Computed values

Cu3BiSe4 (I-42m) | HSE06 | density of electronic states g(E) within roughly 0.4 eV on either side of the Fermi level: 0.286 states/eV per atom
Hf2Si (I4/mcm), Pd substituting for Si, 1 in 8 | LDA (VWN) | density of electronic states g(E) within roughly 0.4 eV on either side of the Fermi level: 0.663 states/eV per atom
Mn4AuC2As (P-6m2), Re substituting for Mn (site 1 of 2), 1 in 16 | HSE03 | density of electronic states g(E) within roughly 0.4 eV on either side of the Fermi level: 0.362 states/eV per atom | electron spin polarization in an energy window around EF: -8.90 % | total spin moment per cell: 45.3 μ_B | max. atomic spin moment ms: 3.338 μ_B
Ti2Ga (I4/mmm), Sn_Ga, 1 out of 9 | PBEsol | density of electronic states g(E) within roughly 0.4 eV on either side of the Fermi level: 0.909 states/eV per atom
YPdZnGe2 (I-4m2) | rev-vdW-DF2 | density of electronic states g(E) within roughly 0.4 eV on either side of the Fermi level: 0.228 states/eV per atom
Ca2Rh3P (R-3m), Pd_Rh, 1 out of 12 | r2SCAN+rVV10 | density of electronic states g(E) within roughly 0.4 eV on either side of the Fermi level: 0.437 states/eV per atom
SrPdSn3 (I4mm), Ba_Sr, 1 out of 5 | optB88-vdW | density of electronic states g(E) within roughly 0.4 eV on either side of the Fermi level: 0.329 states/eV per atom
Co6SiGe2 (P-62m), Sb_Ge, 1 out of 6 | PBEsol | density of electronic states g(E) within roughly 0.4 eV on either side of the Fermi level: 1.246 states/eV per atom | electron spin polarization in an energy window around EF: -54.35 % | total spin moment per cell: 15.34 μ_B | max. atomic spin moment ms: 0.959 μ_B
MgV2O4 (I41/amd), Li substituting for V, 1 in 8 | PBEsol | density of electronic states g(E) within roughly 0.4 eV on either side of the Fermi level: 0.419 states/eV per atom | electron spin polarization in an energy window around EF: 52.46 % | total spin moment per cell: 3.967 μ_B | max. atomic spin moment ms: 1.489 μ_B
CaNi4B (P6/mmm), Ga_B, 1 out of 6 | PBEsol | density of electronic states g(E) within roughly 0.4 eV on either side of the Fermi level: 0.870 states/eV per atom
Sr5Ge3 (I4/mcm) | AM05 (remark: doubtful: the average over energy may be far from the value at the Fermi level itself, and can even change the other way) | density of electronic states g(E) within roughly 0.4 eV on either side of the Fermi level: 0.554 states/eV per atom
ScAgGa (P-6m2) | HSE06 | density of electronic states g(E) within roughly 0.4 eV on either side of the Fermi level: 0.442 states/eV per atom